crystal, space group, system, theory, remark, result
Si3C2Ge, I-4m2, -3% biaxial strain in the (100) plane, PET-MAD-S 1.6 (machine-learned potential), -, "energy relative to the unstrained cell 24.14 meV/atom; mean in-plane stress, positive in tension -10.12 GPa"
MgInGaO4, R3m, -1% biaxial strain in the (0001) plane, SevenNet-l3i5 (machine-learned potential), -, "energy relative to the unstrained cell 1.823 meV/atom; mean in-plane stress, positive in tension -2.457 GPa"
Li4RaSb2, R-3m, biaxially strained by -0.5% in the (0001) plane, PBEsol, -, "energy relative to the unstrained cell 0.303 meV/atom; mean in-plane stress, positive in tension -0.400 GPa"
NaYO2 (sodium yttrium oxide), P63/mmc, "uniaxially strained by +2% along [11-20], zero transverse strain", r2SCAN, -, "energy relative to the unstrained cell 3.882 meV/atom; uniaxial stress, positive in tension 4.345 GPa"
Ba2LaRuO6, R-3, +2% uniaxial deformation along [11-20], PET-OMat-S (machine-learned potential), not the ground state, "energy relative to the unstrained cell 1.939 meV/atom; uniaxial stress, positive in tension 2.207 GPa"
Cu2ScAlSe4, I-42m, +1.5% biaxial strain in the (001) plane, Hartree-Fock, -, "energy relative to the unstrained cell 2.451 meV/atom; mean in-plane stress, positive in tension 1.036 GPa"
8H-carborundum, -, "uniaxially strained by +3% along [1-100], zero transverse strain", PBEsol, -, "energy relative to the unstrained cell 13.74 meV/atom; uniaxial stress, positive in tension 13.90 GPa"
Rb3CuI2, Immm, +1% biaxial strain in the (001) plane, r2SCAN, -, "energy relative to the unstrained cell 0.536 meV/atom; mean in-plane stress, positive in tension 0.172 GPa"
Be3Hg2ZnS6, P3m1, biaxially strained by -3.6% in the (0001) plane, r2SCAN, -, "energy relative to the unstrained cell 21.92 meV/atom; mean in-plane stress, positive in tension -5.540 GPa"
post-perovskite calcium metastannate, -, -2% uniaxial deformation along [100], r2SCAN, -, "energy relative to the unstrained cell 5.433 meV/atom; uniaxial stress, positive in tension -7.219 GPa"
Cd2SSe, I41/amd, biaxially strained by +0.75% in the (001) plane, CHGNet 0.3.0 (machine-learned potential), -, "energy relative to the unstrained cell 0.633 meV/atom; mean in-plane stress, positive in tension 0.588 GPa"
layered lithium cobalt dioxide, -, +2.4% uniaxial deformation along [1-100], SCAN+rVV10, -, "energy relative to the unstrained cell 5.076 meV/atom; uniaxial stress, positive in tension 8.995 GPa"